First-principles data

With DFT-r2SCAN, we obtain for the (1114) face of La$_{3}$Ni$_{4}$P$_{4}$O$_{2}$ [I4/mmm, #139] (Ni$_{2}$P (out of LaNi$_{2}$P) termination above P, La (out of LaO$_{2}$), Ni$_{2}$P (out of LaNi$_{2}$P) and P) a vacuum work function of 3.9 eV. With r2SCAN+rVV10, we obtain for the (010) face of Ag$_{2}$CdGeTe$_{3}$Se [Cm, #8] (CdGeTeSe termination above AgTe) a vacuum work function of 5.2 eV. Calculations on the (010) surface of CuSn2Sb3 [Cc] (ending in Sn over Sb) with r2SCAN+rVV10 yield a vacuum work function of 4.7 eV. Calculations on the (111) face of La$_{4}$GeBiTe$_{2}$ [P2/m, #10] (La termination above La$_{2}$GeBiTe$_{2}$) with r2SCAN+rVV10 yield a vacuum work function of 3.2 eV. Calculations on the (112) face of Nb$_{2}$AuSn [I4/mmm, #139] (Nb$_{2}$AuSn termination above Nb$_{2}$AuSn) with DFT-r2SCAN yield a vacuum work function of 4.3 eV. Calculations on the (100) face of LaRhIn$_{5}$ [P4/mmm, #123] (LaRhIn$_{2}$ termination above 3 In) with DFT-r2SCAN yield a vacuum work function of 3.8 eV. With DFT-r2SCAN, we obtain for the (001) surface of NbRh2Cu [P4/mmm] (ending in half a plane of Rh over NbCu) a vacuum work function of 4.3 eV. Calculations on the (10-11) face of HfZr$_{3}$Ru$_{4}$ [R-3m, #166] (a half-occupied layer of Zr termination above Ru, Zr, Ru and Hf) with DFT-r2SCAN yield a vacuum work function of 3.3 eV. Calculations on the (100) face of In$_{3}$S$_{4}$ [Fd-3m, #227] (a half-occupied layer of In termination above 2 S) with DFT-r2SCAN yield a vacuum work function of 4.3 eV. With DFT-r2SCAN, we obtain for the (10-10) face of BaSrNi$_{4}$Ge$_{2}$ [P-6m2, #187] (BaNi$_{2}$ termination above SrNi$_{2}$) a vacuum work function of 2.7 eV. Calculations on the (101) face of MnGaSn [I4/mmm, #139] (a half-occupied layer of Ga termination above a half-occupied layer of Mn, a half-occupied layer of Ga and Sn) with DFT-r2SCAN yield a vacuum work function of 4.3 eV. With DFT-r2SCAN, we obtain for the (101) face of SrPdSn$_{3}$ [I4mm, #107] (a half-occupied layer of Sr termination above Sn and Pd) a vacuum work function of 3.0 eV. Calculations on the (100) face of FeB-type YNi (Y termination above Ni) with DFT-r2SCAN yield a vacuum work function of 2.6 eV. With DFT-r2SCAN, we obtain for the (100) surface of ZrFe2Zn20 [Fd-3m] (ending in half a plane of Fe2Zn2 over Zn) a vacuum work function of 4.2 eV. Calculations on the (001) surface of CuAg5 [P4/mmm] (ending in Ag over Cu) with DFT-r2SCAN yield a vacuum work function of 4.3 eV. With DFT-r2SCAN, we obtain for the (111) surface of CaMgNi4 [F-43m] (ending in half a plane of Ni over Ca) a vacuum work function of 2.7 eV.